Simulation summary

## Nb3WMo4 [P4/mmm], neutral molybdenum vacancy defect (Vac_Mo) (14-fold site), 32-atom cell, from the pure elements
PET-OMat-S (machine-learned potential) results
defect formation energy: 3.40 eV